[HSE06 defect energies in mass action] 4H-SiC with aluminum doping of 10^18.82 cm⁻³ for a growth temperature of 1600 °C and an anion share of 1: log₁₀ of the hole density in cm⁻³ = 17.67, common logarithm of the compensating charge per cubic centimetre = 13.91, chemical-potential supersaturation = -0.452 eV
[r2SCAN+rVV10] ZrPtAu [Cmcm]: ρ_calc = 14.98 g/cm3, cohesive energy per atom = 6.23 eV/atom, electronic DOS g(E_F) = 0.319 per eV per atom
[PBE barriers and bonds in kinetic Monte Carlo] Au/Pd(100) (ε = +2%, T = 400 K, F = 2 ML/s): log10(island count per cm2) = 12.71, uncovered seed fraction at 1 ML = 3.47 %
[r2SCAN] solid solution of 40 mol% AlSb in AlAs, Mg-doped at a level of 10^18 cm⁻³, grown under hydrogen (10^−3 bar, 520 °C, anion share 0.5) and thermally annealed at 350 °C: log₁₀ of the hole density in cm⁻³ = 17.86, acceptor ionization energy E_A = 0.0500 eV, chemical-potential supersaturation = -0.0405 eV
[r2SCAN+rVV10] (1 0 3)-oriented NiTi2S4 surface [C2/m]: E_surf = 0.72 J/m^2
[PBE] Pt/Pd/Ru(0001) surface: centre of gravity of the d band = -2.35 eV, lowest exchange energy E_ex with the second layer = -0.04 eV, residual of OH from the linear scaling relationship (LSR) = 0.41 eV, overpotential for oxygen electroreduction = 0.388 V
[r²SCAN] Ru4Ga2Al2Si [I4/mmm]: ρ_calc = 8.72 g/cm3, energy relative to competing phases = 63 meV/atom, cohesive energy per atom = 5.34 eV/atom, electronic DOS g(E_F) = 0.45 per eV per atom
[r2SCAN+rVV10] Ra3SiO [Pnma]: ρ_calc = 7.16 g/cm3, energy relative to competing phases = 19 meV/atom, cohesive energy per atom = 3.79 eV/atom